According to r2SCAN, tetragonal LaLi4O8Sb3 [I4mm] has a harmonic mean of the directional hole effective masses of 0.383 m_0.
At the PBEsol level, TlLaCu2Cl6 [R-3] (remark: doubtful) shows a harmonic mean of the directional hole effective masses of 3.785 m_0.